Ni2Pt4Co3 [C2/m], (001) slab, slab thickness = 15.0 Å
functional: MACE-MPA-0 (machine-learned potential)
surface energy: 2.33 J/m2